DFT results

Within DFT-r2SCAN, KAlW2O8 in P-3m1 is found to have an incompressibility of 45 GPa.
Within DFT-r2SCAN, tetragonal KPt3Ga4 in P4/mmm is found to have an incompressibility of 98 GPa.
Within DFT-r2SCAN, monoclinic MgScHfN3 in C2/m is found to have an incompressibility of 204 GPa.
Within r²SCAN+rVV10, CuIn5Te8 in P-42m is found to have an incompressibility of 31 GPa.
Within DFT-r2SCAN, tetragonal ZrNbSi2SbSe in P4/nmm is found to have an incompressibility of 121 GPa.
Within DFT-r2SCAN, hexagonal RbTi3N4 in P6_3/mmc is found to have an incompressibility of 179 GPa.
monoclinic BiIn2O3F3 in P2_1/c was studied in r²SCAN+rVV10, where its incompressibility equals 107 GPa.
Within DFT-r2SCAN, monoclinic MnGa14SiAs16 in Cm is found to have an incompressibility of 71 GPa.